With DFT (PBE), we obtain for Sb_Te in a sheet of B2 C1 Te1 (11.1% Sb substitution) (remark: doubtful) a density of electronic states g(E) within roughly 0.4 eV on either side of the Fermi level of 0.218 states/eV per atom.
With PET-OMAD-S (machine-learned potential), we obtain for a beta-NaFeO2-type magnesium silicon nitride(010) slab (16.2 Å thick) a surface energy σ of 2.1 J/m2.
Calculations on Al2 As3 Ga4 P3 (P1) with DFT (PBEsol) yield a hole effective mass (harmonic mean over directions) of 0.189 mₑ, a VRH shear modulus G of 45.86 GPa, an aggregate Young's modulus Y (VRH) of 115.0 GPa, a highest Gamma-point phonon wavenumber of the calculated cell of 417.6 cm^-1, a Voigt-Reuss-Hill Poisson ratio ν_VRH of 0.253 and an empirically estimated Vickers hardness of 6.925 GPa.
Calculations on a tetragonal silver indium sulfide(110) slab (8.2 Å thick) with PBEsol+D3(BJ) yield an IP of 5.9 eV.
Calculations on LiOs2AgO6 (R32) with DFT (PBEsol) yield a density of electronic states g(E) within roughly 0.4 eV on either side of the Fermi level of 0.570 states/eV per atom.
With DFT (PBEsol), we obtain for an Al1 Ga1 In1 N3(100) slab (P21) (9.8 Å thick) a calculated VBM–CBM gap of 1.3 eV.
With DFT (PBE), we obtain for the (100) surface of orthorhombic ZnGeN2 (Pna21) (11.0 Å film) an avg. NN distance r_NN of 1.877 Å, a slab thickness between the outermost nuclei of 9.484 Å and a shortest nearest-neighbor distance of 1.783 Å.
Calculations on a (111) film of Ag3 Mg1 (~9 Å thick, outermost Ag replaced by Cd) with DFT (PBEsol) yield an avg. NN distance r_NN of 2.860 Å, an out-of-plane distance between the outermost atoms of 7.501 Å and a nearest-neighbour separation between a substitutional atom and the host film of 2.891 Å.
With DFT-LDA, we obtain for the (001) surface of rock-salt NbC (Fm-3m) (6.7 Å film) (remark: doubtful: it includes the strain energy of another functional's geometry) a surface energy σ of 1.9 J/m2. Measurements on NbC (Fm-3m) find a mean surface energy of 2.35 J/m².
Calculations on InGaAl2N4 (P1) with SevenNet-l3i5+D3(BJ) (machine-learned potential) yield a formation energy from the elements of -0.9 eV per atom.
Calculations on Va_Co^{×} in Co3 O8 Zn2 (P63mc) (supercell size: 26 atoms) with r²SCANh yield a M_tot per cell of 9 μB and a highest spin moment of any atom of 0.943 μB.
With DFT (PBEsol), we obtain for a Hf1 Ni3(0001) slab (R-3m) (12.7 Å thick) a surface energy σ of 2.4 J/m2.
Calculations on a C1 Hf5 N4(110) slab (I4/m) (5.1 Å thick) with vdW-DF-cx (remark: doubtful: it includes the strain energy of another functional's geometry) yield a surface energy σ of 2.6 J/m2.
With PBE0, we obtain for MgCd2Zn3O6 (Cm) a calculated VBM–CBM gap of 2.7 eV.
With DFT (PBE), we obtain for MnS (manganese sulfide) (R-3m) a highest spin moment of any atom of 4.083 μB. As measured, MnS (α, Fm-3m) has an ordered moment of 5 μB (for Mn, low temperature, neutron diffraction).
Calculations on V substituting for Mo (site 1 of 2) in AgBiMo2O8 (I-4) (1 in 4) with DFT (PBEsol) yield a M_tot per cell of 1 μB and a highest spin moment of any atom of 0.222 μB.